{"formula": "a-Al2O3 (7.2 OH/nm²)", "case": "reaction O-H* + HfCl4 → O-HfCl3* + HCl at a full inhibitor layer of bis(dimethylamino)dimethylsilane (bound by SiMe2(NMe2)2 + H* → SiC4H12N* + C2H7N; 1.8 per nm²), less one molecule per cell,, supercell area of 1.11 nm²", "xc": "r2SCAN+rVV10", "remark": "not checked against measurements; one patch of a glass that a learned potential made; the slab has a lower form", "transition-state energy referenced to the reactants at infinite separation [eV]": -1.67, "E_a from the adsorbed state [eV]": 1.00, "ΔE_TS, inhibited minus uninhibited surface, each at its best site [eV]": 0.02, "energy change of reaction from isolated reactants to adsorbed products [eV]": -1.77, "ΔE_rxn (separated reactants → separated products) [eV]": -1.48}
{"formula": "a-Si3N4 slab terminated by NH2 (4.3 nm⁻²) and NH (4.3 nm⁻²)", "case": "reaction N-H* + MoCl5 → N-MoCl4* + HCl at a full inhibitor layer of pivalic acid (bound by tBuCOOH + NH2* → C5H9O2* + NH3; 3.4 per nm²), supercell area of 1.16 nm²", "xc": "optB88-vdW//r2SCAN+rVV10", "remark": "not checked against measurements; from a constrained structure, not a true saddle; its edge-sharing tetrahedra may be unusually reactive; one patch of a glass that a learned potential made; the slab has a lower form", "transition-state energy referenced to the reactants at infinite separation [eV]": 5.06, "E_a from the adsorbed state [eV]": 5.75, "ΔE_TS, inhibited minus uninhibited surface, each at its best site [eV]": 6.08}
{"formula": "bare W(110)", "case": "reaction Hf(NMe2)4 → Hf(NMe2)3* + NMe2* (Hf(NMe2)4 = tetrakis(dimethylamido)hafnium) at a full inhibitor layer of trimethoxy(propyl)silane (bound by Si(nPr)(OMe)3 → SiC5H13O2* + CH2O* + ½ H2; 2.0 per nm²), 1.48 nm² cell", "xc": "r2SCAN+rVV10", "remark": "not checked against measurements; the inhibitors move aside, over an unknown barrier", "transition-state energy referenced to the reactants at infinite separation [eV]": 0.80, "E_a from the adsorbed state [eV]": 1.69, "ΔE_TS, inhibited minus uninhibited surface, each at its best site [eV]": 4.38, "energy change of reaction from isolated reactants to adsorbed products [eV]": 0.10}
{"formula": "a-HfO2 (6.7 OH/nm²)", "case": "reaction O-H* + HfI4 → O-HfI3* + HI at a full inhibitor layer of (dimethylamino)trimethylsilane (bound by SiMe3(NMe2) + H* → SiC3H9* + C2H7N; 2.5 per nm²), less one molecule per cell,, supercell area of 1.19 nm²", "xc": "HSE06-D3(BJ)//r2SCAN+rVV10", "remark": "not checked against measurements; a higher saddle may lie on the way; a lower path may exist; one patch of a glass that a learned potential made; the top may be a constrained point on the way into the layer", "transition-state energy referenced to the reactants at infinite separation [eV]": -1.12, "ΔE_TS, inhibited minus uninhibited surface, each at its best site [eV]": 1.49}
{"formula": "bare ruthenium(0001)", "case": "reaction Ru(chd)(CO)3 → C9H7O3Ru* + H* (by C-H scission; Ru(chd)(CO)3 = tricarbonyl(1,3-cyclohexadiene)ruthenium) at a full inhibitor layer of ethanol (bound by EtOH → C2H5O* + ½ H2; 5.7 per nm²), less one molecule per cell,, supercell area of 1.57 nm²", "xc": "r2SCAN+rVV10", "remark": "not checked against measurements; an unconfirmed saddle; the inhibitors move aside, over an unknown barrier", "transition-state energy referenced to the reactants at infinite separation [eV]": -0.07, "E_a from the adsorbed state [eV]": 0.61, "ΔE_TS, inhibited minus uninhibited surface, each at its best site [eV]": 2.92}
{"formula": "bare molybdenum(110)", "case": "reaction Mo(CO)6 → Mo(CO)5* + CO* at a full inhibitor layer of HCOOH (bound by HCOOH → CHO2* + ½ H2; 7.2 per nm²), less one molecule per cell,, supercell area of 1.54 nm²", "xc": "rev-vdW-DF2//r2SCAN+rVV10", "remark": "not checked against measurements; the inhibitors move aside, over an unknown barrier; the top may be a constrained point on the way into the layer", "transition-state energy referenced to the reactants at infinite separation [eV]": 1.27, "ΔE_TS, inhibited minus uninhibited surface, each at its best site [eV]": 5.89}
{"formula": "methylated a-SiO2 slab modeling SiOCH, bearing 2.8 Si-CH3 groups and 1.4 OH groups per nm²", "case": "reaction O-[C3H9Si]* + AlEt3 → O-AlEt2* + [C3H9Si]Et (AlEt3 = triethylaluminium) at a full inhibitor layer of (dimethylamino)trimethylsilane (bound by SiMe3(NMe2) + H* → SiC3H9* + C2H7N; 0.7 per nm²), supercell area of 1.45 nm²", "xc": "rev-vdW-DF2//r2SCAN+rVV10", "remark": "not checked against measurements; one patch of a glass that a learned potential made; the slab may have a lower form", "transition-state energy referenced to the reactants at infinite separation [eV]": 0.90, "E_a from the adsorbed state [eV]": 1.57, "energy change of reaction from isolated reactants to adsorbed products [eV]": -1.01, "ΔE_rxn (separated reactants → separated products) [eV]": -0.70}
{"formula": "amorphous MoO3 slab with a surface OH density of 4.1 per nm², modeling the native oxide on molybdenum", "case": "reaction Hf(NMe2)4 → Hf(NMe2)3* + NMe2* (Hf(NMe2)4 = tetrakis(dimethylamido)hafnium) at a full inhibitor layer of acetic acid (bound by AcOH + OH* → C2H3O2* + H2O; 4.1 per nm²), supercell area of 1.46 nm²", "xc": "r2SCAN+rVV10", "remark": "not checked against measurements; a lower path may exist; a structure isn't fully relaxed; from a constrained structure, not a true saddle; one patch of a glass that a learned potential made; other bonds change too; the reference layer relaxed to a lower form", "transition-state energy referenced to the reactants at infinite separation [eV]": -1.12, "ΔE_TS, inhibited minus uninhibited surface, each at its best site [eV]": 0.13}